Simulation summary

formula; space group; case; method; remark; result
wurtzite AlN; P6_3mc, no. 186; N interstitial complexed with a N interstitial, charge +1, C1 symmetry, local vibrational mode: the 3rd highest of 3, shared by the defect's N and N; PBEsol at r2SCAN's lattice; -; harmonic wavenumber ν̃ 1114 1/cm
(0001) face of beta-Si3N4 carrying 6.0 NH2 sites and 6.0 NH sites per nm²; -; "band of the bend of NH bonded to two Si (the lower in wavenumber of 2 such; one mode per cell) at the reacting site before the step N-HfCl(NH2)2* + NH3 → N-Hf(NH2)3* + HCl (earlier: HfCl4 binds at N-H and loses Cl as HCl, then NH3 replaces the grafted group's Cl with NH2, releasing HCl (twice)), 1.5 nm² cell"; GGA-PBEsol; "such values missed their lab check in r2SCAN+rVV10; less sure, as it couples to atoms that were held"; band position (harmonic approximation) 711 1/cm
α-cristobalite SiO2(101) with a single-silanol density of 4.9 nm⁻²; -; "band of the torsion of OH bonded to Si (mixed with the bend of OH bonded to Hf; the lower in wavenumber of 2 such; one mode per cell) at the reacting site before the step O-Hf(C5H5)(OH)2* + H2O → O-Hf(OH)3* + CpH (earlier: HfCp(NMe2)3 binds at O-H and loses NMe2 as HNMe2, then H2O replaces the grafted group's NMe2 with OH, releasing HNMe2 (twice)), 1.6 nm² cell"; r2SCAN+rVV10; "such values missed their lab check in r2SCAN+rVV10; less sure, as it couples to atoms that were held"; "band position (harmonic approximation) 750 1/cm; harmonic wavenumber ν̃ of the deuterated analogue (D instead of H) 528 1/cm"
H/Si(110) (H-capped everywhere but the reacting site); -; loss peak (mostly the Si-H stretch of SiH bonded to three Si) in the infrared difference spectrum (after less before, reacting groups only, field normal to the surface, 20 cm-1 line width) of the step PH3(g) → PH2* + H* (at two bonded surface atoms (bare Ge and bare Ge)), 1.3 nm² cell; r2SCAN+rVV10; the product may have lower forms; band position (harmonic approximation) 2138 1/cm
HfO2(-111) (monoclinic, hydroxylated, terminal OH 2.3/nm², bridging OH 2.3/nm²); -; "band of the bend of OH bonded to two Hf (the lower in wavenumber of 2 such; 3 modes per cell) at the reacting site before the step O-H* + TaCl5 → O-TaCl4* + HCl, 1.3 nm² cell"; rev-vdW-DF2; such values missed their lab check in r2SCAN+rVV10; ω_harm (intensity-weighted mean) 936 1/cm
Ir(111), with a quarter layer of O in fcc hollows (2×2); -; band of the wag of CH2 bonded to C and Ir (one mode per cell) at the reacting site after the step Pt(MeCp)Me3 → C9H15Pt* + H* (Pt(MeCp)Me3 dissociates at a C-H bond of the ring's methyl), 1.0 nm² cell; rev-vdW-DF2; "such values missed their lab check in r2SCAN+rVV10; the product may have lower forms"; band position (harmonic approximation) 1091 1/cm
zircon-type ZrSiO4; -; vacant Si site complexed with P replacing Si, charge 0, Cs symmetry, local vibrational mode: the 2nd highest of 2; r²SCAN; "its lab check passed, but had no case like this; may lie within the host's longitudinal optical band"; harmonic wavenumber ν̃ 1120 1/cm
clean Ru(0001) surface; -; "band of the C-O stretch of CO bonded to W (the higher in wavenumber of 2 such; one mode per cell) at the reacting site after the step W(CO)6 → W(CO)5* + CO*, 1.0 nm² cell"; rev-vdW-DF2; "such values missed their lab check in r2SCAN+rVV10; the product may have lower forms"; band position (harmonic approximation) 2047 1/cm